Calculated properties

1. a single Rh adatom at a close-packed step of Cu(100): DFT-PBEsol (remark: the adatom is metastable, as it's lower once it enters or rearranges the surface) E(step foot) − E(terrace) -0.606 eV
2. lone Ru adatom at a B step of Ru(0001) whose edge carries Mg in every third site, the step having a triangular microfacet: DFT-PBEsol (remark: the adatom is metastable, as it's lower once it enters or rearranges the surface; functionals disagree on its spin; the added element's arrangement is assumed) E(step foot) − E(terrace) -0.683 eV